Computed values

Crystal; Symmetry; Case; Theory; Result
cubic RhScTe; F4̄3m; -; G0W0 with spin-orbit coupling; calculated VBM–CBM gap 0.71 eV
zinc blende MgS(110) surface; -; -; r2SCAN; surface energy 0.67 J/m²
cubic Cr₂MgSe₄; Fd3̄m; -; r2SCAN; "shear modulus G 29 GPa; E 77 GPa"
orthorhombic MoO₃Y; Pnma; -; r2SCAN+U; E_f -2.96 eV per atom
Cr3PdN; P-4m2; no spin; r2SCAN; E_f -0.01 eV per atom
monoclinic Mg₂O₅Te; C2/c; -; DD-RSH-CAM with spin-orbit coupling; calculated lowest direct band-to-band transition energy minus band gap in DD-RSH-CAM 0.17 eV
monoclinic C₃Cl₃N₃(201) surface; C2/c; -; r2SCAN+D4; surface energy 0.12 J/m²
Mg2Ge3O8; C2/m; -; AFQMC on cohesion (with the RPA's size correction); "E_coh (AFQMC) 5.10 eV per atom; correlation share of E_coh 39 %"